Task: estimate the MACE-MPA-0 (machine-learned potential) result for MoAl4 (space group I4/m, No. 87).
Answer: minimum optical phonon frequency ω_min at the Γ point (imaginary modes negative) 181.8 1/cm

Task: estimate the DFT-r2SCAN result for Ca2Zn2S3Se (space group Pm).
Answer: minimum optical phonon frequency ω_min at the Γ point (imaginary modes negative) 45.17 1/cm, mean clamped-ion dielectric constant 4.766 and static refractive index n(0) averaged over directions 2.183

Task: estimate the DFT-PBEsol result for NaAuBaSe2 (space group P2/c, No. 13).
Answer: minimum optical phonon frequency ω_min at the Γ point (imaginary modes negative) 37.54 1/cm, mean clamped-ion dielectric constant 5.857 and static refractive index n(0) averaged over directions 2.420

Task: estimate the DFT-r2SCAN result for VInPF6 (space group P3, No. 143).
Answer: minimum optical phonon frequency ω_min at the Γ point (imaginary modes negative) 66.95 1/cm